Task: estimate the RPBE ΔSCF on r²SCAN+rVV10 geometries result for a surface Cu atom (bonded to 12 Cu; 2.5 Å below the surface's top heavy atom; one of 12 alike) of bare (110)-oriented copper surface.
Answer: Cu 2p3/2 core-level binding energy relative to EF (calibrated against one experimental peak) 932.77 eV and Cu 2p3/2 CLS relative to the substrate component -0.04 eV